Calculated properties

Compound & Case & Functional & Remark & Result \\
\hline
gaseous MoCpCl2 & name: dichloro(cyclopentadienyl)molybdenum & ωB97M-V//ωB97X-D3(BJ) & - & spin multiplicity of the ground state 4 \\
α-cristobalite SiO2(101) with a single-silanol density of 4.9 nm⁻² & band of the symmetric C-H stretch of CH3 bonded to C (6 modes per cell) at the reacting site after the step O-H* + Mo(NtBu)2(NMe2)2 → O-Mo(NtBu)2(NMe2)* + HNMe2, computational cell 1.6 nm² in area & r2SCAN+rVV10 & such values missed their lab check in r2SCAN+rVV10; the product may have lower forms & lower end of the band's harmonic frequency range 3007 cm^-1; harmonic wavenumber of the highest mode in the band 3022 cm^-1 \\
N2H4(ads) → 2 NH2(ads) on Mo(110) with 8.9 preadsorbed Cl atoms per nm² & slab area 1.12 × 10⁻¹⁴ cm² per cell & harmonic transition-state theory on optB88-vdW//rev-vdW-DF2 & the same calculation in rev-vdW-DF2 missed its lab check on clean surfaces' barriers; the layer rearranges into a higher form than its reference, and a lower one may exist; any barrier to entering the layer is left out & log10 of the reactive sticking probability at 300 °C, assuming no blocking by the layer -6.6 \\
CHCHCHCC* → CHCHCH* + C2* on Si/CoSi2(111) (Si-terminated substrate, 16.1 added Si/nm²) & slab area 1.12 × 10⁻¹⁴ cm² per cell & RPBE//rev-vdW-DF2 & not checked against measurements; the products may have a lower form, or attract & reaction energy E_rxn, non-interacting separate adsorbates 1.24 eV \\
gaseous GeEt2Cl2 & name: dichlorodiethylgermane & ωB97M-V without VV10//ωB97X-D3(BJ) & - & permanent dipole moment 3.11 D \\
CH3CNHCH2 adsorbed on Ir(111) & - & rev-vdW-DF2 & this method missed its lab check & reaction energy to form it from the gases CH4, NH3 and H2 1.67 eV \\
Sn at the Σ5 [001] symmetric tilt grain boundary with (310) boundary plane in fcc Rh & on Rh sites, solute coverage 1.09 atoms/nm² & r2SCAN + Landauer transport & this method missed its lab check on pure metals' clean boundaries; may not be converged & segregation-induced change in GB specific resistance 0.005 fΩ m²; resistance-area product 0.529 fΩ m²; average reflection probability R 55.6 %; specific Landauer conductance (per unit area) 1.050 ×10¹⁵ S/m² \\
bare non-crystalline InGaZnO4 & surface Ga atom (bonded to 3 O, and to C of the adsorbate; 1.8 Å below the adsorbate-free surface's top heavy atom) beside intact adsorbed C2H4, adsorbed at a surface density of 0.86 × 10¹⁴ per cm² & HSE06 ΔSCF on r2SCAN+rVV10 geometries & its lab check passed, but had no case like this; one small patch, and a learned potential made the glass; a bond of the surface opens & XPS chemical shift of Ga 2p3/2 from the substrate component -0.39 eV \\
Si(001)-(2×1) with SB steps having rebonded edges and H passivation away from the reaction site & reaction GeH3SiH3(g) → GeH2SiH3* + H* (dissociative adsorption) at two neighbouring rebonded atoms at a step's foot (bare Si and bare Si), slab model with a 4.73 nm² lateral cell & HSE06-D3(BJ)//r2SCAN+rVV10 & not checked against measurements & adsorption energy before reaction, E(adsorbed) − E(separated) -0.65 eV; energy change on going from the separated reactants to the product -2.92 eV \\
isolated system of one neutral helium atom and one neutral boron atom & lowest electronic state found, unrestricted calculation & scalar-relativistic r2SCAN & - & net number of unpaired spins at a separation of 0.05 Å 3; net number of unpaired spins at a separation of 0.07 Å 3; net number of unpaired spins at a separation of 0.1 Å 3; net number of unpaired spins at a separation of 0.125 Å 1; net number of unpaired spins at a separation of 0.15 Å 1; net number of unpaired spins at a separation of 0.2 Å 1 \\
polar dissociation of an isolated LaCl2Br molecule to LaCl2⁺ and Br⁻ by electron impact & - & CCSD(T)//ωB97X-D3(BJ) & not checked against measurements & thermodynamic threshold (T = 0 K) 7.32 eV \\
beta-trisilicon tetranitride & H-C pair (H_i–C_Si), charge +1, C1 symmetry, local vibrational mode: the 2nd highest of 5, mainly a stretch of N-C & RPBE at r2SCAN's lattice & - & mode frequency (harmonic) 1289 cm^-1 \\